Calculations on ordered Hf0.5Ti0.5Al [P4/mmm, #123] with optB88-vdW yield a bulk modulus B of 109 GPa.
Calculations on TaIrTiAl [F-43m, #216] with DFT (PBEsol) (remark: not the ground state) yield a bulk modulus B of 197 GPa.
With hybrid DFT (HSE06), we obtain for Ni3Cu2Ge [Cmmm] a bulk modulus B of 171 GPa.
With DFT (PBEsol), we obtain for SrAs2SeS3 [P1, #1] (remark: doubtful: it relaxed to a cell whose proportions differ from the given one's by over 8%) a bulk modulus B of 20 GPa.